1. KGaCl4 [Pnma]: r2SCAN+rVV10 calculated band gap 5.12 eV
2. NiAuSn4 [P21/c]: r2SCAN calculated band gap 0.00 eV
3. Ca₄RhO₆ [No. 167]: HSE06 calculated band gap 1.46 eV
4. Li₄ZnSeO₆ [No. 5]: HSE06 calculated band gap 4.20 eV
5. Tl₂NpO₂Cl₄ [No. 12]: HSE06 calculated band gap 2.80 eV
6. Ca₂Pd₅Si₃ [No. 72]: r2SCAN calculated band gap 0.00 eV
7. SrBeAs₂ [No. 42]: HSE06 calculated band gap 0.00 eV
8. LiZr₃In₄ [No. 123]: r2SCAN calculated band gap 0.00 eV
9. ordered Ga₀.₂₅Al₀.₇₅P [No. 215]: GW (G₀W₀@r2SCAN) calculated band gap 2.60 eV
10. CaHo₂S₄ [No. 62]: HSE06 (remark: 4f levels left out) calculated band gap 2.41 eV
11. Ba₃EuTa₂O₉ [No. 164]: r2SCAN calculated band gap 0.00 eV
12. CdThI₆ [No. 162]: r2SCAN+rVV10 calculated band gap 2.59 eV